Calculated properties

crystal & symmetry & method & result & measured \\
\hline
Ti-Ni-Bi compound Ti₃Ni₄Bi₄ & I-42m, tetragonal & r2SCAN shifted to the HSE06 gap & refractive index at 589 nm (across c) 4.17; refractive index at 589 nm (along c) 4.42 & - \\
O7 Si2 Y2 & Pnma, orthorhombic & r2SCAN shifted to the HSE06 gap & refractive index at 589 nm (along a) 1.74; refractive index at 589 nm (along b) 1.75; refractive index at 589 nm (along c) 1.74 & O7 Si2 Y2 (phase not stated): refractive index = 1.744 (at 589 nm, greatest principal value) \\
MgTe & R-3m & r2SCAN+rVV10 shifted to the HSE06 gap & refractive index at 589 nm (across c) 2.46; refractive index at 589 nm (along c) 2.45 & - \\
Na2HfSe2S & C2/m & r2SCAN shifted to the HSE06 gap & refractive index at 589 nm (nearly perpendicular to the ab plane) 2.53; refractive index at 589 nm (along b) 2.71; refractive index at 589 nm (at 8° from a) 2.78 & - \\
lanthanum silver cadmium fluoride LaAgCdF₆ & P4₂nm, tetragonal & r2SCAN shifted to the HSE06 gap & refractive index at 589 nm (across c) 1.53; refractive index at 589 nm (along c) 1.55 & - \\
C₉H₉F₃N₄O₄ & P-1, triclinic & r2SCAN+rVV10 shifted to the HSE06 gap & refractive index at 589 nm (at 36° from c) 1.46; refractive index at 589 nm (at 37° from b) 1.80; refractive index at 589 nm (at 47° from a) 1.84 & - \\
C₁₂H₁₀FN₃O & P2₁, monoclinic & r2SCAN+rVV10 shifted to the HSE06 gap & refractive index at 589 nm (at 4° from c) 1.84; refractive index at 589 nm (nearly perpendicular to the bc plane) 2.15; refractive index at 589 nm (along b) 2.22 & - \\
CsPrCdTe3 & Cmcm & r2SCAN+rVV10 shifted to the HSE06 gap & refractive index at 589 nm (along a) 2.99; refractive index at 589 nm (along b) 2.69; refractive index at 589 nm (along c) 2.91 & - \\